| compound | system | method | remark | nuclear quadrupole coupling constant C_Q of ⁶⁷Zn [MHz] |
|---|---|---|---|---|
| amorphous InGaZnO4 | Zn atom (bonded to 4 O; 2.22 Å from the defect) at interstitial H (charge -1; as a hydroxyl; nearest metals Zn at 2.2 Å, Zn at 2.3 Å, Ga at 2.4 Å, In at 2.7 Å and In at 3.0 Å) | HSE06 on r2SCAN geometries | such values missed their lab check; a learned potential made the glass; it may ionize in a larger cell; metals trap two of the electrons, and in HSE06 such forms are almost never as stable as charge +1; includes a lasting rearrangement of the glass | 19.0 |